According to RPBE, Mg diffusion along the Σ5 (001) twist grain boundary in fcc Cu (remark: the same calculation in r2SCAN missed its lab check) has a segregation energy, E_seg, with respect to the most stable bulk site in Cu (negative for attraction) of -0.41 eV. At the PBEsol level, C diffusion along the coincidence interface of Cu(111) with bcc Ta(110) (matched at 14:10 surface cells, rotated by 10.2°, Ta strained by 3.1% and -2.7%) (remark: the same calculation in r2SCAN missed its lab check; an idealized interface; may depend on the cell's width; the defect probably lies lower away from the interface) shows a segregation energy, E_seg, with respect to the most stable bulk site in Cu (negative for attraction) of -3.23 eV. According to r2SCAN+rVV10, C diffusion along the coherent interface of Cu(111) with two sheets of h-BN (matched at 1:1 surface cells, rotated by 0°, BN strained by 0.7% and 0.7%) (remark: the same calculation in r2SCAN missed its lab check; an idealized interface) has a segregation energy, E_seg, with respect to the most stable bulk site in Cu (negative for attraction) of -0.27 eV. At the rev-vdW-DF2 level, S diffusion along the coincidence interface of Cu(111) with two sheets of 2H-MoS2 (matched at 19:12 surface cells, rotated by 6.6°, MoS2 strained by -0.2% and -0.2%) (remark: the same calculation in r2SCAN missed its lab check; an idealized interface) shows a segregation energy, E_seg, with respect to the most stable bulk site in Cu (negative for attraction) of -0.87 eV.